Sc2S3 (#70), nickel-for-scandium substitution (NiSc) (site 2 of 2), 1 out of 16
functional: LDA
net spin magnetic moment per cell: 0.999 μB
maximum site-projected spin moment: 0.626 μB

Ti7C3N4 (#166)
functional: PBEsol
heat of formation: -1.53 eV per atom

HfTi6Sn4 (#166)
functional: PBEsol
bulk modulus B0: 120 GPa

Sc4Ag2CuAl(11-20) surface (#166), t_film = 9.5 Å
functional: HSE06
theoretical bandgap energy: 0.00 eV

TiRh2Sn (I4/mmm), (100) surface, 4.1 Å film
functional: HSE06
DOS near EF (about ±0.2 eV): 0.709 states/eV per atom

Ca4Cu3AgTe4F4 (#121)
functional: r²SCAN
density: 5.588 g cm⁻³
mean nearest-neighbor separation: 2.525 angstrom
cell parameter a: 5.795 angstrom
lattice parameter c: 18.50 angstrom
mean nearest-neighbour (NN) distance of copper for a coordination number of 8: 2.793 angstrom
mean nearest-neighbour (NN) distance of silver for a coordination number of 8: 2.837 angstrom

IrCu (#70)
functional: r²SCAN
cell parameter a: 5.288 angstrom
b-axis lattice constant: 5.290 angstrom
lattice parameter c: 7.425 angstrom
density: 16.36 g cm⁻³
mean nearest-neighbor separation: 2.635 angstrom
mean nearest-neighbour (NN) distance of copper for a coordination number of 12: 2.638 angstrom

Ga3VO7 (#160), titanium-for-gallium substitution (Ti(Ga)), 1 out of 9
functional: HSE06
remark: doubtful
theoretical largest energy gap near the Fermi level: 2.657 eV

2H-NbSe2 (P63/mmc), Al substituting for Nb, 1 in 8
functional: r²SCAN
remark: doubtful: the cells may differ in a second way, such as a distortion that only some of them made, so their differences needn't come from the stated change
DOS near EF (about ±0.4 eV): 0.567 states/eV per atom

Al2PN(010) surface (#8), t_film = 15.6 Å
functional: r²SCAN
valence band maximum below the vacuum level: 5.72 eV

CaPtH4(100) surface (#71), t_film = 11.6 Å
functional: PBEsol
theoretical lowest direct bandgap: 1.152 eV

HfTi3Ga2(010) surface (#26), t_film = 8.3 Å
functional: r2SCAN+SOC
remark: doubtful: it includes the strain energy of another functional's geometry
γ_surf: 2.21 J/m^2

Sn2Pt2S3Se5 (#156), neutral platinum vacancy (VPt) (next to 6 Se), relative to the pure elements, supercell of 48 atoms
functional: rVV10
defect formation enthalpy ΔHf: 3.22 eV

Zr5C3N2 (#166), neutral hydrogen interstitial defect (H(i)), relative to the pure elements, supercell of 40 atoms
functional: HSE06
remark: doubtful: it includes the strain energy of another functional's geometry
defect formation enthalpy ΔHf: 1.12 eV

Cs6Li9SBr14 (Cm)
functional: LDA
theoretical largest energy gap near the Fermi level: 2.736 eV
theoretical energy separation between the highest filled and lowest empty states: 0.638 eV

FeCu3PtPd4 (Fmm2)
functional: EAM (force field)
bulk modulus B0: 150 GPa

Ru4FeAl5(110) surface (#123), t_film = 8.4 Å
functional: r²SCAN
remark: doubtful
WF: 4.74 eV

BaSr3Zn2 (P4mm), (110) surface, 5.5 Å film
functional: r²SCAN
remark: doubtful
DOS near EF (about ±0.2 eV): 0.971 states/eV per atom

Sc7Rh2Se2 (Imm2)
functional: r2SCAN+SOC
DOS near EF (about ±0.4 eV): 0.729 states/eV per atom

YSc3Al4O12 (#6)
functional: HSE06
average volume per atom: 9.5 Å³/atom

TiHf2TaSe8 (#10)
functional: r2SCAN+D3(BJ)
cell parameter a: 6.303 angstrom
b-axis lattice constant: 3.638 angstrom
lattice parameter c: 12.35 angstrom
density: 7.142 g cm⁻³
mean nearest-neighbor separation: 2.618 angstrom
conventional-cell β: 90.07 °

Ba3Nb2S7 (#139)
functional: N12
DOS near EF (about ±0.4 eV): 0.269 states/eV per atom

YbNi4B (P6/mmm)
functional: r²SCAN
DOS near EF (about ±0.4 eV): 0.785 states/eV per atom

Hf2N(001) surface (#58), t_film = 8.0 Å
functional: PBEsol
WF: 3.35 eV